r2SCAN+rVV10 predicts that PuAg3Br7 (Cm) has a distance to the next valence band of its spin of 0.01 eV.